Formula, Space group, Case, experiment, Method, Work function [eV]
Dy₂RhAg, "Fm3̄m, #225", (331) face, -, r²SCAN, 3.23
SrCo₂Ga₃Al₆, "P6/mmm, #191", "(101̄1) face, non-spin-polarized", -, r²SCAN, 3.69
ScTi₂Os₃, "P4/mmm, #123", (001) face, -, PBEsol, 2.58
BaAg₄Al₄, "I422, #97", (310) face, -, r²SCAN, 3.77
CuAl2-type Mo₂B, -, (103) face, -, r²SCAN, 4.36
ordered Zr₀.₇₅Ti₀.₂₅N, "C2/m, #12", (311̄) face, -, r²SCAN, 2.22
Sc₂BiTe, "Pbcm, #57", (211) face, -, r2SCAN+rVV10, 2.91
Rb₃Au₃Zn₄, "P3̄m1, #164", (0001) face, -, r²SCAN, 1.35
ErMg₂Hg₃, "P3̄m1, #164", (101̄2) face, -, LDA, 4.11
TaV3B6, Amm2, (110) surface, -, r²SCAN, 4.56
Pd₂AgZn, "I4/mmm, #139", (211) face, -, r²SCAN, 4.45
YTaB₄, "P6/mmm, #191", (0001) face, -, r²SCAN, 3.45
MgZr2N3, C2/m, (131) surface, -, r²SCAN, 2.26
Y₂ZrN₃, "C2/m, #12", (101̄) face, -, r²SCAN, 1.65
Ir₂Pt₃P₁₀, "Pc, #7", (010) face, -, r²SCAN, 5.25
Sc₃Se₄, "Cmmm, #65", (010) face, -, r²SCAN, 4.19
SrNiAl₄Si₂, "R3̄m, #166", "(101̄4) face, non-spin-polarized", -, r²SCAN, 3.89
TaNbSi₄P₈, "Pm, #6", (001) face, -, r2SCAN+D4, 5.45
tetragonal Mo₂N, -, (001) face, Mo2N (phase not stated): work function 5.33 eV, r²SCAN, 3.67
HoRuGe, "Pnma, #62", (101) face, -, r²SCAN, 3.13
ScHfCu₂, "Fm3̄m, #225", (110) face, -, r²SCAN, 3.81
Hf₂TcB₂, "P4/mbm, #127", (211) face, -, r²SCAN, 3.99
CaPt2Be2, I4/mmm, (101) surface, -, r²SCAN, 2.73
AcSb, "Fm3̄m, #225", (100) face, -, r2SCAN+rVV10, 3.81